DFT results

[RPBE] TbNiGa2(010) surface (Cmcm): nitrogen adsorption energy calculated with the RPBE functional = -0.53 eV
[RPBE] HoZrSb(001) surface (I4/mmm): nitrogen adsorption energy calculated with the RPBE functional = 0.30 eV
[RPBE] TiCuSn(0001) surface (P63mc): nitrogen adsorption energy calculated with the RPBE functional = -1.75 eV
[RPBE] NaGdCu2P2(0001) surface (P-3m1): nitrogen adsorption energy calculated with the RPBE functional = 1.50 eV
[RPBE] Y3CuAg2In3 (P-62m), (11-21) surface: nitrogen adsorption energy calculated with the RPBE functional = -1.01 eV
[RPBE] Th2RuPdPb(010) surface (Pmc21): nitrogen adsorption energy calculated with the RPBE functional = -1.23 eV
[RPBE] HoRuSi(101) surface (Pnma): nitrogen adsorption energy calculated with the RPBE functional = -0.73 eV
[RPBE] Rh4Ir2P(001) surface (P4/mmm): nitrogen adsorption energy calculated with the RPBE functional = 0.70 eV